Calculated properties

Zr₃Cu₃Sn₃H₂ in P6̄2m by r²SCAN => net moment 0.00 μB/atom
Pd5InP in P4/mmm, (101) surface by r²SCAN => surface energy 1.47 J/m2
La₅PS₄ in I4/mmm by r2SCAN+rVV10 (remark: 100% if the elements aren't told apart) => share of the equilibrium shape on its main form of face 65 %
Hf₃GeN in Cmcm, (1 3 0) surface plane by r²SCAN => adsorption energy of whole H2 in r2SCAN -0.35 eV